Formula, Symmetry, measured, Theory, Result
Ti2MoWGe4Si4, C222, -, r²SCAN, density ρ 7.390 g/cm³; mean NN distance 2.542 Å; unit-cell parameter a 8.525 Å; lattice constant b 8.643 Å; unit cell dimension c 4.747 Å; average distance from W to its 10 nearest neighbors 2.715 Å
Ge₅SnV₃, "C2, no. 5", -, r²SCAN, density ρ 7.657 g/cm³; mean NN distance 2.592 Å; unit-cell parameter a 4.877 Å; lattice constant b 8.443 Å; unit cell dimension c 6.685 Å; interaxial angle β in the conventional cell 90.13 deg
Cd₄Ge₃Pt₄Si, "Pm, no. 6", -, r²SCAN, density ρ 11.54 g/cm³; mean NN distance 2.626 Å; unit-cell parameter a 6.758 Å; lattice constant b 3.871 Å; unit cell dimension c 8.119 Å; interaxial angle β in the conventional cell 90.37 deg
Mg6Pd2AlGa, Pmm2, -, r²SCAN, density ρ 3.973 g/cm³; mean NN distance 2.601 Å; unit-cell parameter a 4.508 Å; lattice constant b 7.916 Å; unit cell dimension c 5.333 Å; average distance from Ga to its 10 nearest neighbors 2.858 Å
CoNiTe₂Y₆, "Pm, no. 6", -, r²SCAN, density ρ 5.782 g/cm³; mean NN distance 2.869 Å; unit-cell parameter a 8.087 Å; lattice constant b 3.935 Å; unit cell dimension c 8.501 Å; interaxial angle β in the conventional cell 105.8 deg
AgCu₃Ga₄O₈, "R3̄m, no. 166", -, HSE06, density ρ 6.508 g/cm³; mean NN distance 1.914 Å; unit-cell parameter a 5.969 Å; unit cell dimension c 17.50 Å; average distance from Cu to its 2 nearest neighbors 1.877 Å
CaCr₃Ni₃P₆Sr₂, "F222, no. 22", -, r²SCAN, density ρ 4.818 g/cm³; mean NN distance 2.427 Å; unit-cell parameter a 5.385 Å; lattice constant b 11.62 Å; unit cell dimension c 16.15 Å; average distance from Sr to its 22 nearest neighbors 3.492 Å
Al₅As₂N₃, "C2, no. 5", -, HSE06, density ρ 3.812 g/cm³; mean NN distance 2.017 Å; unit-cell parameter a 10.68 Å; lattice constant b 4.862 Å; unit cell dimension c 7.626 Å; interaxial angle β in the conventional cell 134.0 deg
Br₃ClFrK₂Rb, "Pm, no. 6", -, r²SCAN, density ρ 3.450 g/cm³; mean NN distance 3.317 Å; unit-cell parameter a 8.360 Å; lattice constant b 4.790 Å; unit cell dimension c 8.435 Å; interaxial angle β in the conventional cell 109.5 deg
GeSSe, "P2₁/c, no. 14", GeSSe (β): density 3.6 g/cm³ (after shock compression), HSE06+D3, density ρ 3.662 g/cm³; mean NN distance 2.269 Å; unit-cell parameter a 6.833 Å; lattice constant b 8.016 Å; unit cell dimension c 6.366 Å; interaxial angle β in the conventional cell 107.2 deg
AgBeNaSe₄Si, "I4̄, no. 82", -, PBEsol, density ρ 4.465 g/cm³; mean NN distance 2.351 Å; unit-cell parameter a 6.084 Å; unit cell dimension c 9.724 Å; average distance from Ag to its 4 nearest neighbors 2.686 Å; average distance from Na to its 4 nearest neighbors 2.757 Å
O₄TiW, "C2/m, no. 12", -, r²SCAN, density ρ 6.631 g/cm³; mean NN distance 1.890 Å; unit-cell parameter a 12.44 Å; lattice constant b 3.944 Å; unit cell dimension c 6.417 Å; interaxial angle β in the conventional cell 109.8 deg
TiIrO4, I41md, -, r²SCAN, density ρ 7.943 g/cm³; mean NN distance 1.938 Å; unit-cell parameter a 6.508 Å; unit cell dimension c 6.004 Å; average distance from Ti to its 6 nearest neighbors 1.957 Å
Ga4SbAs3, Cm, -, r²SCAN, density ρ 5.357 g/cm³; mean NN distance 2.480 Å; unit-cell parameter a 15.20 Å; lattice constant b 4.079 Å; unit cell dimension c 7.063 Å; interaxial angle β in the conventional cell 117.7 deg
MgPbSnTe₄Zn, "P2/m, no. 10", -, PBEsol, density ρ 6.830 g/cm³; mean NN distance 2.966 Å; unit-cell parameter a 7.455 Å; lattice constant b 4.280 Å; unit cell dimension c 7.479 Å; interaxial angle β in the conventional cell 109.4 deg
AlInPt₄Sb₂Ti₄, "I4̄, no. 82", -, HSE06, density ρ 9.860 g/cm³; mean NN distance 2.606 Å; unit-cell parameter a 6.102 Å; unit cell dimension c 12.28 Å; average distance from In to its 10 nearest neighbors 2.904 Å; average distance from Al to its 10 nearest neighbors 2.846 Å